Calculated properties

W on Hf's site near the interface of amorphous HfO2 on amorphous SiO2 (0.3 Å into the amorphous HfO2 from interface 2, at a site bonded to 7 O) was studied in HSE06 hybrid DFT (remark: one site in one model; this method missed its lab check), where its A_iso(183W) of the atom with the highest spin population, q = -3 equals 9.4 MHz.
Within HSE06+D3(BJ), V_S + Cl near the interface of amorphous HfO2 on single-layer WS2 (1.5 Å into the monolayer WS2 from interface 1) (remark: one site in one model; its depth differs with its charge; this method missed its lab check) is found to have an A_iso(183W) of the atom with the highest spin population, q = -2 of -4.7 MHz.